Calculated properties

crystal	symmetry	system	theory	remark	result
clean Ag(111) surface	-	Cl atom (bonded to 3 Ag of the surface) of the adsorbed product of the step MoO2Cl2 → MoO2Cl* + Cl*, 0.87 nm⁻² coverage	PBEsol ΔSCF on r²SCAN+rVV10 geometries	its lab check passed, but had no case like this; the product may have lower forms	BE(Cl 2p3/2) relative to the Fermi edge with single-line experimental calibration 197.68 eV
monoclinic gallia	-	rhodium-on-gallium substitution, octahedral Ga site, neutral charge state	DFT-HSE06	-	on-site spring constant k_min of rhodium in the most compliant direction 32.5 eV/Å²; Rh self-force constant in the principal direction of intermediate stiffness 38.2 eV/Å²; on-site force constant of Rh along the stiffest direction 39.6 eV/Å²
CH3C(C)(CH3)NH2(ads) → CH3C(C)CH3(ads) + NH2(ads) on W(110)	-	-	rev-vdW-DF2	this method missed its lab check	ETS − EIS, with the adsorbed reactant as initial state 0.83 eV
gaseous NbF4(OtBu)	-	name: (tert-butoxo)tetrafluoroniobium	ωB97X-D3(BJ)	-	shortest distance from the central niobium atom to a ligand fluorine atom 1.863 Å; longest centre–ligand distance r_max(Nb–F) 1.887 Å; r(Nb-O) 1.806 Å; F-Nb-F bond angle (min.) 86 deg; largest fluorine–niobium–fluorine bond angle 163 deg; smallest F–Nb–O bond angle 97 deg
Nb(CH3)3Cl2···HCOOH precursor complex on the gas-phase protolysis pathway to Nb(HCOO)(CH3)3Cl + HCl	-	singlet state	PW6B95-D3(BJ)//ωB97X-D3(BJ)	not checked against measurements	H(298 K) − ΣH(free reactants, 298 K) -29.3 kJ/mol
tantalum at the coincidence-lattice interface of rhodium (111) with the nitrogen-terminated (111) face of TiN	-	one solute per 1.00 nm² of interface, lattice-matched at 16:13 surface cells with a 13.9° twist, mismatch strain of -0.4% and -0.4% taken up by TiN	DFT-r2SCAN	not checked against measurements; an idealized interface, with no sites tried inside the TiN; the host has moments that may be an artifact	E_seg^FS, solute from a bulk substitutional site in Rh to the TiN fracture surface (negative = binding) 0.07 eV
ScF3 (bulk)	Pm-3m	etch reaction ScF3(s) + NH3(g) → ScF2(NH2)(g) + HF(g)	r²SCAN+rVV10	-	overall energy of reaction per atom etched 5.05 eV
reaction CoCp(CO)2* → Co(cyclo[CCHCHCHCH])(CO)2* + H* on Co/Si-terminated CoSi(100) precovered with 1.9 (Cp) per nm²	-	supercell area of 1.56 nm²	rev-vdW-DF2	this method missed its lab check on clean surfaces' barriers	TS energy vs. gas-phase reactant -1.66 eV; ΔEa,app (covered − clean), with gas-phase reference states 0.45 eV
InAl7N8	Cm	Pd on In's site, an ordered alloy	r²SCAN with HSE06 band edges	such peaks were too low in GaN	peak emission energy Eem for hole capture at charge -1 (if radiative) 2.26 eV
LaF3(0001) slab	-	ligand transfer F* + Zn(CH3)2 → CH3* + ZnF(CH3), which hands CH3 to a top La atom (originally bonded to 9 F), 1.33 nm² supercell	RPBE//r²SCAN+rVV10	r2SCAN+rVV10 missed its lab check on barriers; a lower path may exist	activation energy from the adsorbed state 1.57 eV; TS energy relative to separated reactants 2.01 eV; reverse barrier from the adsorbed products 0.26 eV
gas-phase formation of Sn(CH3)3Cl and Al(CH3)Cl2 from Sn(CH3)4 and AlCl3 via ligand exchange	-	-	transition-state theory with Eckart tunneling on ωB97M-V//ωB97X-D3(BJ)	not checked against measurements; overstated, as the saddle lies below the reactants	high-pressure-limit log₁₀(reaction efficiency per collision) at 100 °C -6.0; high-pressure-limit log₁₀(reaction efficiency per collision) at 200 °C -5.8; high-pressure-limit log₁₀(reaction efficiency per collision) at 300 °C -5.7; high-pressure-limit log₁₀(reaction efficiency per collision) at 400 °C -5.6
amorphous mixed oxide of indium, gallium and zinc in the atomic proportions 2:1:2	-	O atom (bonded to 2 In and 1 Ga; 3.99 Å from the defect) at an O vacancy with one H 2.2 Å away (charge -1; as H on metal; the missing O was bonded to 2 In and 1 Zn; the metals nearest to the vacant site are Zn at 1.7 Å, In at 2.0 Å, In at 2.4 Å, Zn at 2.9 Å and Ga at 3.5 Å)	DFT-r2SCAN	not checked against measurements; a learned potential made the glass; metals trap two of the electrons, and in HSE06 such forms are almost never as stable as charge +1; without the cell's charged background, about 0.2 eV higher per unit of positive charge; with the core hole its sign may differ	initial-state chemical shift of the O 1s binding energy from its mean in the defect-free film -0.02 eV; O 1s binding energy shift in the initial-state approximation, relative to the same atom without the defect 0.00 eV
H2O2* → 2 OH* on CH2CHCH2-precovered Ir(111) (2.9 CH2CHCH2/nm²)	-	supercell area of 1.03 nm²	optB88-vdW//rev-vdW-DF2	the same calculation in rev-vdW-DF2 missed its lab check on clean surfaces' barriers	ETS − EIS, with the adsorbed reactant as initial state 0.11 eV; activation barrier for the back reaction starting from separately adsorbed products 2.73 eV
aqueous cleavage of the Si-O bond of Si(OH)3-OGe(OH)3 (a cluster model of SiGe's oxide) by HF with HCl	-	3 additional explicit water molecules, 1 M preassociated etchant, associative pathway	ωB97M-V/SMD//B3LYP-D4	this method missed its lab check	effective activation Gibbs energy at 25 °C (maximum rise above the lowest preceding minimum, reactants included) 52.2 kJ/mol; log10 of the per-bond transition state theory rate in s⁻¹ at 25 °C with 1 M preformed etchant complex 3.7
the reaction Ta(CH3)3Cl2* → Ta(CH3)2Cl2* + CH3* on Si-terminated TaSi2(10-12) precovered with 7.9 Cl per nm²	-	1.53 nm² cell	harmonic transition-state theory on rev-vdW-DF2	this method missed its lab check on clean surfaces' barriers; the surface itself rearranges; counts from the reactant's rearranged layer; the top may be too high, as its layer is in a higher form than the reactant's; may include a further rebuilding of the surface; DFT didn't follow the whole path; may be too fast, as any rise to the separated fragments isn't counted	decadic logarithm of the reactive sticking coefficient at 300 °C in the absence of blocking by the layer -10.9
Rh(CH2CHCH2) adsorbed on Si-terminated RhSi(011) (MnP type, axes b < a < c) carrying 6.3 preadsorbed Cl per nm²	-	supercell area of 1.58 nm²	rev-vdW-DF2	this method missed its lab check on clean surfaces	formation energy relative to Rh(s), CH4(g) and H2(g) 2.22 eV; adsorption energy relative to that on the clean surface (positive = destabilized) 0.12 eV
rhombohedral barium titanium oxide	-	vanadium-on-titanium substitution	DFT-HSE06	this method missed its lab check on levels	emission linewidth at 300 K for hole capture by the 0 charge state 0.74 eV
tetragonal (P42/nmc) HfO2 with Sr on 6.25% of the cation sites and Mo on 6.25% of the cation sites	-	stress-free, one quasi-random Hf28Sr2Mo2O64 cell	HSE06 on r²SCAN+rVV10 geometries	the same calculation in r2SCAN+rVV10 missed its lab check; the tetragonal cell is distorted, and is tetragonal only on average	E − E_Pca2_1 -18.2 meV per formula unit
gas-phase dissociative electron attachment e⁻ + SiF3(iPr-amd) → SiF2(iPr-amd) + F⁻	-	iPr-amd: N,N'-diisopropylacetamidinato	PBE0-D3(BJ)//ωB97X-D3(BJ)	not checked against measurements	minimum energy thermochemically required for the reaction at 0 K 3.43 eV
β-Si3N4(0001) with 6.0 NH2/nm² and 6.0 NH/nm²	-	band of the antisymmetric N-H stretch of hydrogen-bonded NH2 bonded to Si (one mode per cell) at the reacting site after the step N-H* + Ru(EtCp)(dmpd) → N-Ru(EtCp)* + Hdmpd (dmpd = 2,4-dimethylpentadienyl), 1.5 nm² surface cell	r²SCAN+rVV10	not checked against measurements; the product may have lower forms	IR intensity per cell from the dynamic dipole normal to the surface 16 km/mol
V_O near the interface of amorphous HfO2 deposited on monolayer WSe2	-	at a depth of 3.2 Å in amorphous HfO2 from interface 1, 3-fold coordinated by Hf	HISS	one site in one model; one charge is only metastable; the defect moves or rebonds away from this site; the same calculation in HSE06 missed its lab check	Et − EV (+1/0, ML WSe2) 1.86 eV
an extra H atom in amorphous Ru37Ta37N26	-	in one cell, at the highest saddle of the easiest endless path, with nearby atoms Ru 1.67, Ta 1.78, Ta 1.81 Å away	DFT-r2SCAN	a learned potential made the glass	atoms-in-molecules (AIM) net charge on the H atom -0.50 e; approximate partial atomic volume of hydrogen 4.5 Å³; largest displacement magnitude among host atoms (on Ru) 0.22 Å
reaction MoHCp2* → MoH(Cp)* + (Cp)* on Si-terminated Mo5Si3(110)	-	-	rev-vdW-DF2	the barrier may be far too high, as the path may not begin at the reactant's lowest pose	molybdenum-carbon distance in the activated complex (bond being broken) 2.89 Å; magnitude of the imaginary frequency at the transition state in the rigid-slab approximation 121 cm-1; net adsorbate charge at the transition state from Bader analysis -0.81 e; ZPE correction to the forward barrier -0.02 eV
zinc blende Zn0.67Mg0.33O doped with Sc on 8.33% of cation sites, charge-compensated by cation vacancies on 4.17% of cation sites	-	0 GPa, Zn26Mg16Sc4O48 quasirandom supercell, single configuration	HSE06 on r²SCAN+rVV10 geometries	this method missed its lab check	computed band gap (counting any defect levels) 3.06 eV